| crystal | symmetry | case | functional | remark | ΔEf [eV] |
|---|---|---|---|---|---|
| MgInCl3 | Pm-3m | neutral Cl vacancy, 40-atom cell, from the pure elements | DFT (r2SCAN) | - | 4.55 |
| Hf6CN5 | P2/m | neutral C-on-N antisite (site 3 of 3), 24-atom cell, from the pure elements | OFR2 | doubtful: it includes the strain energy of another functional's geometry | 1.35 |
| Cd3Ga2GeO8 | Cm | neutral Cd vacancy (site 3 of 3), 28-atom cell, from the pure elements | DFT (PBEsol) | - | 5.00 |
| GaNbO4 (gallium niobate) | I41md | neutral Nb-on-Ga antisite, 36-atom cell, from the pure elements | hybrid DFT (HSE06) | - | -1.51 |
| AuK3Se2 | R-3c | neutral Se interstitial, 24-atom cell, from the pure elements | SevenNet-0 (machine-learned potential) | - | 0.36 |
| Zn6S3Se2Te | Cm | neutral Te-on-Se antisite (site 1 of 2), 36-atom cell, from the pure elements | DFT (r2SCAN) | - | 0.84 |
| Cd5MgSTe5 | P3m1 | neutral Cd-on-Te antisite (site 1 of 5), 36-atom cell, from the pure elements | DFT (PBEsol) | doubtful | 3.01 |
| Si5GeSn4 | I-4m2 | neutral Sn vacancy (site 2 of 2), 30-atom cell, from the pure elements | PET-MAD-S 1.6 (machine-learned potential) | doubtful: a label or description may not fit the structure that was computed | 1.96 |
| Mo2V2S3Te5 | P3m1 | neutral Te-on-S antisite (site 3 of 3), 36-atom cell, from the pure elements | rVV10 | - | 0.95 |
| Al4CuPdCa2 | Amm2 | neutral Al monovacancy (12-fold site), 32-atom cell, from the pure elements | DFT (r2SCAN) | - | 1.96 |
| MoWTa2 | Fm-3m | neutral W monovacancy, 32-atom cell, from the pure elements | hybrid DFT (HSE06) | doubtful: it includes the strain energy of another functional's geometry | 3.44 |
| GaIn5P2Sb4 | Pmm2 | neutral Ga interstitial, 24-atom cell, from the pure elements | SevenNet-0 (machine-learned potential) | - | 1.18 |
| ZnVAlO4 | Imma | neutral V-on-Zn antisite, 28-atom cell, from the pure elements | DFT (r2SCAN) | - | -0.87 |
| CdPb2S3 | Immm | neutral S monovacancy (site 2 of 2), 30-atom cell, from the pure elements | PET-OMAD-S (machine-learned potential) | - | 2.11 |
| ZnCdMgO3 | P-4m2 | neutral Zn monovacancy, 48-atom cell, from the pure elements | r²SCAN+D3(BJ) | - | 6.34 |
| MgCa2PAs | Cmc21 | neutral As monovacancy, 30-atom cell, from the pure elements | hybrid DFT (HSE06) | doubtful: it includes the strain energy of another functional's geometry | 4.33 |
| PtTaS2Se2 | P3m1 | neutral Pt-on-Ta antisite, 24-atom cell, from the pure elements | r²SCAN+rVV10 | - | 2.42 |
| SnGe13 | P1 | neutral Sn interstitial, 28-atom cell, Sn-rich | r²SCAN+rVV10 | doubtful: a label or description may not fit the structure that was computed | 4.12 |
| Fe10ZrSi2 | C2/m | neutral Si monovacancy, 26-atom cell, from the pure elements | PET-OMat-S (machine-learned potential) | - | 3.12 |
| SnNi6Y12 | Im-3 | neutral Y monovacancy, 38-atom cell, from the pure elements | AM05 | doubtful: it includes the strain energy of another functional's geometry | 2.82 |
| AlFe2Hf | P4/mmm | neutral Fe-on-Hf antisite, 32-atom cell, from the pure elements | BEEF-vdW | doubtful: it includes the strain energy of another functional's geometry | 0.84 |
| InNi6Ta | P4/mmm | neutral Ni monovacancy (next to 8 Ni and 4 Ta), 32-atom cell, from the pure elements | DFT (r2SCAN) | - | 2.13 |
| HgRbCsTe | F-43m | neutral Cs-on-Rb antisite, 32-atom cell, from the pure elements | DFT (PBEsol) | - | -0.09 |
| GeSi5 | C2 | neutral Si-on-Ge antisite, 48-atom cell, Ge-rich | vdW-DF-cx | doubtful: it includes the strain energy of another functional's geometry | -0.10 |